Calculated properties

Formula & Symmetry & Case & Functional & Remark & Result \\
\hline
Mo$_3$Al$_5$ & Fmm2 & - & SCAN & - & formation enthalpy -0.19 eV atom⁻¹ \\
Ge5C & P21 & +4.5% uniaxial strain along [010], other dimensions held & HISS & doubtful: it relaxed to a cell whose proportions differ from the given one's by over 8% & E(ε) − E(0) 11.70 meV/atom; uniaxial normal stress (compression negative) 4.894 GPa \\